With r2SCAN, we obtain for TiCoAl (100) (I4mm) (4.2 Å thick) a density of electronic states g(E) within roughly 0.2 eV on either side of the Fermi level of 0.582 states/eV per atom, a near-E$_F$ spin polarization of -3.02 % and a largest local spin magnetic moment μ$_{spin}$ of 1.488 μB.